DFT results

B at the Σ5 symmetric tilt grain boundary on the (210) plane with [001] tilt axis in fcc Cu, substituting on the most compressed Cu site, one solute atom per 0.86 nm²; r²SCAN (remark: this method missed its lab check); segregation energy relative to an interstitial site in bulk Cu (negative = favorable segregation) -0.23 eV